DFT results

GGA-PBEsol predicts that a (100) slab of tetragonal GeHfO4 (P4/nbm) (12.7 Å film) has a surface energy of 1.12 J/m2. HSE gives the (11-20) surface of CaCdPH (P63mc) (4.2 Å film) a surface energy of 0.64 J/m2. r2SCAN+SOC gives a (010) slab of orthorhombic C4Hf5N (Immm) (4.6 Å film) (remark: doubtful: it includes the strain energy of another functional's geometry) a surface energy of 1.99 J/m2. GGA-PBEsol gives a (10-10) slab of hexagonal Al3Hf3Ni2Pd (P-62m) (18.0 Å film) a surface energy of 2.39 J/m2. r2SCAN+SOC predicts that a (100) slab of orthorhombic Pb5S2Se3 (Immm) (8.5 Å film) has a surface energy of 0.23 J/m2. GGA-PBEsol predicts that the (110) surface of Ti3V (Cmcm) (10.8 Å film) has a surface energy of 2.19 J/m2. rev-vdW-DF2 predicts that a (100) slab of orthorhombic CdS3Zn2 (Imm2) (3.9 Å film) (remark: doubtful: it includes the strain energy of another functional's geometry) has a surface energy of 0.47 J/m2. LDA gives a (001) slab of tetragonal VW2 (I4/mmm) (4.6 Å film) a surface energy of 4.74 J/m2. LDA gives a (001) slab of monoclinic Br2I4Rb2Tc (C2/m) (6.3 Å film) (remark: doubtful: it includes the strain energy of another functional's geometry) a surface energy of 0.16 J/m2. r²SCAN predicts that a (10-10) slab of hexagonal Ag6CaLa2 (P6/mmm) (14.3 Å film) has a surface energy of 1.00 J/m2. HSE predicts that the (101) surface of Nb2Rh (I4/mcm) (6.0 Å film) (remark: doubtful: it includes the strain energy of another functional's geometry) has a surface energy of 2.52 J/m2. PBEsol+SOC predicts that a (110) slab of tetragonal Co2NbSc (P4/mmm) (6.4 Å film) has a surface energy of 1.77 J/m2. r²SCAN gives a (001) slab of monoclinic AlLaO3 (C2/c) (11.3 Å film) a surface energy of 0.77 J/m2. r²SCAN gives a (110) slab of cubic CuGaRhTa (F-43m) (10.8 Å film) a surface energy of 1.97 J/m2. r²SCAN predicts that the (001) surface of PtGaS (P21) (8.4 Å film) has a surface energy of 0.69 J/m2. r²SCAN gives a (001) slab of monoclinic Pd8Pt2Sn (C2/m) (11.9 Å film) a surface energy of 2.01 J/m2. HSE gives a (010) slab of orthorhombic As2Ga3In2Sb3 (Imm2) (8.6 Å film) (remark: doubtful: it includes the strain energy of another functional's geometry) a surface energy of 0.49 J/m2. r2SCAN+SOC gives the (100) surface of YScTe (P4/nmm) (6.3 Å film) (remark: doubtful: it includes the strain energy of another functional's geometry) a surface energy of 0.92 J/m2. HSE gives a (0001) slab of hexagonal C3CoN3Sr3 (P63/m) (8.0 Å film) a surface energy of 0.65 J/m2. PET-OMat-S (machine-learned potential) predicts that a (101) slab of tetragonal Cu2Sc3 (P4/mmm) (12.6 Å film) has a surface energy of 1.31 J/m2. r2SCAN+SOC gives a (110) slab of tetragonal Pt4Ta3 (I4/mmm) (9.5 Å film) (remark: doubtful: it includes the strain energy of another functional's geometry) a surface energy of 2.01 J/m2. r²SCAN gives a (010) slab of monoclinic Mg2Se3TeZn2 (Cm) (10.4 Å film) a surface energy of 0.43 J/m2. WC gives a (11-20) slab of rhombohedral As2Ga5N2Sb (R3m) (5.6 Å film) (remark: doubtful: it includes the strain energy of another functional's geometry) a surface energy of 0.40 J/m2. optPBE-vdW predicts that a (100) slab of tetragonal NbO5V (P4/nmm) (10.2 Å film) (remark: doubtful: it includes the strain energy of another functional's geometry) has a surface energy of 0.83 J/m2. MACE-MPA-0 (machine-learned potential) predicts that a (101) slab of tetragonal CuGaZr4 (P4/mcc) (6.1 Å film) has a surface energy of 1.54 J/m2. HSEsol gives a (100) slab of tetragonal GeScTe (P4/nmm) (17.2 Å film) (remark: doubtful: it includes the strain energy of another functional's geometry) a surface energy of 1.09 J/m2. r2SCAN+D4 predicts that a (010) slab of monoclinic OS2Yb2 (P21/c) (6.7 Å film) (remark: doubtful: it includes the strain energy of another functional's geometry) has a surface energy of 1.36 J/m2. r2SCAN+rVV10 predicts that a (110) slab of orthorhombic La2RhSn4 (Amm2) (4.8 Å film) has a surface energy of 1.08 J/m2. MACE-MPA-0 (machine-learned potential) predicts that a (100) slab of monoclinic Au6In2Sn (C2/m) (8.7 Å film) has a surface energy of 0.57 J/m2. r²SCAN predicts that the (11-20) surface of La2FePdO6 (R-3) (11.3 Å film) (remark: not the ground state) has a surface energy of 0.88 J/m2. GGA-PBEsol gives a (001) slab of epsilon-Cu3Sn (Pmmn) (9.6 Å film) a surface energy of 0.98 J/m2. GGA-PBEsol gives a (110) slab of MnP-type TeZr (Pnma) (10.0 Å film) a surface energy of 1.32 J/m2.